Calculated properties

When a Ga atom (bonded to 4 O at 1.84 to 1.91 Å) in In-Ga-Zn oxide (amorphous, 3:2:1 metal atomic ratio) (defect-free, quenched sample 5) is calculated with LAK on r2SCAN geometries (remark: such values missed their lab check; a learned potential made the glass), the quadrupole coupling C_Q of ⁷¹Ga is 15.1 MHz. When a Ga atom (bonded to 5 O; 3.50 Å from the defect) at an O vacancy (charge +2; the missing O was bonded to 1 In and 2 Ga; nearest metals Ga at 2.1 Å, Ga at 2.2 Å, In at 2.9 Å, In at 3.3 Å and Ga at 3.4 Å) in amorphous In-Ga oxide (In:Ga = 1:2) is calculated with HSE06 on r2SCAN geometries (remark: such values missed their lab check; a learned potential made the glass), the quadrupole coupling C_Q of ⁷¹Ga is 3.1 MHz. We ran LAK on r2SCAN geometries on a Ga atom (bonded to 5 O; 3.83 Å from the defect) at interstitial H (charge +1; as a hydroxyl; nearest metals Ga at 2.4 Å, Ga at 2.5 Å, Ga at 2.5 Å, Ga at 2.6 Å and In at 3.2 Å) in non-crystalline In-Ga oxide of metal composition In:Ga = 1:1 (remark: such values missed their lab check; a learned potential made the glass) and found that its quadrupole coupling C_Q of ⁷¹Ga is 16.8 MHz. When a Ga atom (bonded to 4 O at 1.83 to 1.96 Å) in In-Ga-Zn oxide (amorphous, 1:2:1 metal atomic ratio) (defect-free, quenched sample 8) is calculated with r2SCAN with semicore states (remark: such values missed their lab check; a learned potential made the glass), the quadrupole coupling C_Q of ⁷¹Ga is -16.6 MHz. We ran LAK on r2SCAN geometries on a Ga atom (bonded to 4 O at 1.84 to 1.89 Å) in In-Ga-Zn oxide (amorphous, 2:1:3 metal atomic ratio) (defect-free, quenched sample 4) (remark: such values missed their lab check; a learned potential made the glass) and found that its quadrupole coupling C_Q of ⁷¹Ga is -16.6 MHz. When a Ga atom (bonded to 4 O; 3.77 Å from the defect) at an O vacancy holding one H (charge -1; as H on metal; the missing O was bonded to 2 Ga and 1 Zn; nearest metals Zn at 1.6 Å, Ga at 1.7 Å, Ga at 1.9 Å, Ga at 3.2 Å and Ga at 3.2 Å) in amorphous In-Ga-Zn oxide (In:Ga:Zn = 1:4:1) is calculated with HSE06 on r2SCAN geometries (remark: such values missed their lab check; a learned potential made the glass; metals trap two of the electrons, and in HSE06 such forms are almost never as stable as charge +1), the quadrupole coupling C_Q of ⁷¹Ga is 19.9 MHz. When a Ga atom (bonded to 5 O; 3.68 Å from the defect) at an O vacancy holding one H (charge +1; as H on metal; the missing O was bonded to 3 In and 1 Zn; nearest metals In at 2.2 Å, In at 2.5 Å, Zn at 2.5 Å, In at 2.5 Å and In at 3.0 Å) in In-Ga-Zn oxide (amorphous, 1:3:6 metal atomic ratio) is calculated with HSE06 on r2SCAN geometries (remark: such values missed their lab check; a learned potential made the glass), the quadrupole coupling C_Q of ⁷¹Ga is -26.5 MHz. We ran LAK on r2SCAN geometries on a Ga atom (bonded to 4 O at 1.83 to 1.90 Å) (the lower in coupling of 2 such) in non-crystalline Ga-Zn oxide of metal composition Ga:Zn = 5:1 (defect-free, quenched sample 3) (remark: such values missed their lab check; a learned potential made the glass) and found that its quadrupole coupling C_Q of ⁷¹Ga is 12.5 MHz. We ran HSE06 on r2SCAN geometries on a Ga atom (bonded to 5 O; 2.42 Å from the defect) at interstitial H (charge +1; as a hydroxyl; nearest metals Ga at 2.4 Å, Ga at 2.4 Å, Zn at 2.5 Å, Zn at 2.6 Å and Zn at 2.9 Å) in non-crystalline Ga-Zn oxide of metal composition Ga:Zn = 1:1 (remark: such values missed their lab check; a learned potential made the glass) and found that its quadrupole coupling C_Q of ⁷¹Ga is 16.6 MHz. When a Ga atom (bonded to 4 O; 3.60 Å from the defect) at an O vacancy (charge +2; the missing O was bonded to 1 In and 2 Ga; nearest metals Ga at 2.1 Å, Ga at 2.4 Å, In at 2.5 Å, Ga at 3.6 Å and Ga at 3.6 Å) in non-crystalline In-Ga oxide of metal composition In:Ga = 1:5 is calculated with r2SCAN (remark: such values missed their lab check; a learned potential made the glass; includes a lasting rearrangement of the glass), the quadrupole coupling C_Q of ⁷¹Ga is -20.6 MHz and the field-gradient asymmetry η is 0.53. We ran LAK on r2SCAN geometries on a Ga atom (bonded to 4 O at 1.82 to 1.86 Å) in Ga<sub>2</sub>O<sub>3</sub> (amorphous) (defect-free, quenched sample 7) (remark: such values missed their lab check; a learned potential made the glass; the sign means little, as η is near 1) and found that its quadrupole coupling C_Q of ⁷¹Ga is 10.8 MHz. When a Ga atom (bonded to 4 O; 2.53 Å from the defect) at interstitial H (charge +1; as a hydroxyl; nearest metals Ga at 2.4 Å, Ga at 2.5 Å, Ga at 2.5 Å, Zn at 2.6 Å and In at 3.1 Å) in In-Ga-Zn oxide (amorphous, 1:3:2 metal atomic ratio) is calculated with HSE06 on r2SCAN geometries (remark: such values missed their lab check; a learned potential made the glass; the sign means little, as η is near 1), the quadrupole coupling C_Q of ⁷¹Ga is -21.2 MHz.